Crystal & System & Theory & Remark & Result \\
\hline
a-InGaO (In:Ga = 1:1) & O atom (neighbours In at 2.15 Å (which has 5 O), In at 2.15 Å (6 O), In at 2.15 Å (5 O)), defect-free, quenched sample 6, 1 eV broadening, energy scale calibrated to ZnO's measured peak & r²SCAN with half a core hole & not checked against measurements; a learned potential made the glass & O K-edge σ_abs at peak 1 of 3 1.30 Mb; O K-edge XAS intensity at the top of peak 2 of 3 (as a cross section) 1.06 Mb; O K-edge XANES peak cross-section (peak 3 of 3) 0.81 Mb \\
a-GaZnO (Ga:Zn = 5:1) & O atom (of a hydroxyl; neighbours Ga at 1.90 Å (which has 4 O), Ga at 2.04 Å (5 O); H at 0.982 Å; 0.98 Å from the defect) at interstitial H (charge +1; as a hydroxyl; nearest metals Ga at 2.3 Å, Ga at 2.4 Å, Ga at 2.6 Å, Zn at 2.6 Å and Ga at 3.1 Å), 1 eV broadening, energy scale calibrated to ZnO's measured peak & LAK with a full core hole on r²SCAN geometries & not checked against measurements; a learned potential made the glass & cross-section at the top of the only O K-edge NEXAFS peak 1.71 Mb \\
low-density amorphous structure of InGaZnO₄ at 5.53 grams per cubic centimetre & O atom (neighbours Ga at 1.83 Å (which has 4 O), In at 2.14 Å (6 O), Zn at 2.15 Å (4 O), In at 2.59 Å (5 O)), defect-free, quenched sample 7, 1 eV broadening, energy scale calibrated to ZnO's measured peak & r²SCAN with half a core hole & not checked against measurements; a learned potential made the glass & O K-edge σ_abs at peak 1 of 3 0.96 Mb; O K-edge XAS intensity at the top of peak 2 of 3 (as a cross section) 1.04 Mb; O K-edge XANES peak cross-section (peak 3 of 3) 1.06 Mb \\
a-InGaO (In:Ga = 1:2) & O atom (neighbours Ga at 1.88 Å (which has 5 O), Ga at 2.01 Å (6 O), In at 2.17 Å (6 O), In at 2.34 Å (6 O); 2.69 Å from the defect) at an O vacancy (charge +2; the missing O was bonded to 1 In and 2 Ga; nearest metals Ga at 2.1 Å, In at 2.1 Å, Ga at 2.2 Å, Ga at 2.6 Å and Ga at 3.4 Å), 1 eV broadening, energy scale calibrated to ZnO's measured peak & r²SCAN with a full core hole & not checked against measurements; a learned potential made the glass & O K-edge σ_abs at peak 1 of 3 1.13 Mb; O K-edge XAS intensity at the top of peak 2 of 3 (as a cross section) 0.63 Mb; O K-edge XANES peak cross-section (peak 3 of 3) 0.66 Mb \\
a-InGaO (In:Ga = 2:1) & O atom (neighbours In at 2.06 Å (which has 5 O), In at 2.15 Å (6 O), In at 2.28 Å (6 O), In at 2.42 Å (6 O)), defect-free, quenched sample 8, 1 eV broadening, energy scale calibrated to ZnO's measured peak & r²SCAN with a full core hole & not checked against measurements; a learned potential made the glass & O K-edge σ_abs at peak 1 of 4 1.51 Mb; O K-edge XAS intensity at the top of peak 2 of 4 (as a cross section) 0.53 Mb; O K-edge XANES peak cross-section (peak 3 of 4) 0.63 Mb; peak absorption cross section σ_peak at the oxygen K edge (4th peak out of 4) 0.53 Mb \\
a-InZnO (In:Zn = 2:1) & O atom (neighbours In at 2.14 Å (which has 6 O), In at 2.14 Å (6 O), In at 2.16 Å (6 O), In at 2.26 Å (6 O)), defect-free, quenched sample 8, 1 eV broadening, energy scale calibrated to ZnO's measured peak & r²SCAN with half a core hole & not checked against measurements; a learned potential made the glass & O K-edge σ_abs at peak 1 of 2 0.98 Mb; O K-edge XAS intensity at the top of peak 2 of 2 (as a cross section) 1.21 Mb \\
amorphous In-Ga-Zn oxide (In:Ga:Zn = 2:3:1) & O atom (neighbours Ga at 1.85 Å (which has 5 O), Ga at 2.08 Å (5 O), In at 2.22 Å (6 O)), defect-free, quenched sample 6, 1 eV broadening, energy scale calibrated to ZnO's measured peak & LAK with a full core hole on r²SCAN geometries & not checked against measurements; a learned potential made the glass & O K-edge σ_abs at peak 1 of 3 0.73 Mb; O K-edge XAS intensity at the top of peak 2 of 3 (as a cross section) 0.77 Mb; O K-edge XANES peak cross-section (peak 3 of 3) 0.76 Mb \\
a-In–Ga–Zn–O with cation ratio In:Ga:Zn = 1:3:2 & O atom (neighbours Ga at 1.85 Å (which has 4 O), Zn at 2.07 Å (5 O), In at 2.09 Å (5 O); 2.43 Å from the defect) at an O vacancy (charge +2; the missing O was bonded to 1 In and 2 Ga; nearest metals Ga at 2.4 Å, In at 2.5 Å, Ga at 2.5 Å, Zn at 2.9 Å and Zn at 3.3 Å), 1 eV broadening, energy scale calibrated to ZnO's measured peak & LAK with a full core hole on r²SCAN geometries & not checked against measurements; a learned potential made the glass & O K-edge σ_abs at peak 1 of 3 1.02 Mb; O K-edge XAS intensity at the top of peak 2 of 3 (as a cross section) 1.03 Mb; O K-edge XANES peak cross-section (peak 3 of 3) 0.60 Mb \\
a-InGaO (In:Ga = 1:5) & O atom (neighbours Ga at 1.86 Å (which has 5 O), Ga at 1.87 Å (4 O), In at 2.22 Å (6 O)), defect-free, quenched sample 6, 1 eV broadening, energy scale calibrated to ZnO's measured peak & r²SCAN with a full core hole & not checked against measurements; a learned potential made the glass & O K-edge σ_abs at peak 1 of 3 1.25 Mb; O K-edge XAS intensity at the top of peak 2 of 3 (as a cross section) 1.06 Mb; O K-edge XANES peak cross-section (peak 3 of 3) 0.38 Mb \\
amorphous Ga-Zn oxide (Ga:Zn = 1:2) & O atom (neighbours Ga at 1.85 Å (which has 4 O), Zn at 1.97 Å (4 O), Zn at 2.02 Å (4 O), Zn at 2.12 Å (5 O)), defect-free, quenched sample 6, 1 eV broadening, energy scale calibrated to ZnO's measured peak & r²SCAN with half a core hole & not checked against measurements; a learned potential made the glass & O K-edge σ_abs at peak 1 of 3 1.09 Mb; O K-edge XAS intensity at the top of peak 2 of 3 (as a cross section) 0.86 Mb; O K-edge XANES peak cross-section (peak 3 of 3) 0.94 Mb \\
amorphous In-Ga-Zn oxide (In:Ga:Zn = 2:1:3) & O atom (neighbours Ga at 1.89 Å (which has 5 O), Zn at 2.02 Å (4 O), Zn at 2.06 Å (4 O), In at 2.20 Å (6 O)), defect-free, quenched sample 1, 1 eV broadening, energy scale calibrated to ZnO's measured peak & r²SCAN with a full core hole & not checked against measurements; a learned potential made the glass & O K-edge σ_abs at peak 1 of 2 1.12 Mb; O K-edge XAS intensity at the top of peak 2 of 2 (as a cross section) 0.74 Mb \\
a-InZnO (In:Zn = 5:1) & O atom (neighbours In at 2.09 Å (which has 5 O), In at 2.13 Å (5 O), In at 2.20 Å (6 O), In at 2.28 Å (5 O)), defect-free, quenched sample 2, 1 eV broadening, energy scale calibrated to ZnO's measured peak & LAK with a full core hole on r²SCAN geometries & not checked against measurements; a learned potential made the glass & O K-edge σ_abs at peak 1 of 2 1.03 Mb; O K-edge XAS intensity at the top of peak 2 of 2 (as a cross section) 0.87 Mb \\